[r²SCAN + T-matrix] 3C-silicon carbide (No. 216), boron interstitial, defect charge of +3 (remark: not checked against measurements; the defect's scattering is probably a little low; a charged defect's resonance can depend on the cell's size): lowest resonant phonon-scattering frequency (sharp or broad, from the scattering phase shifts) = 11 THz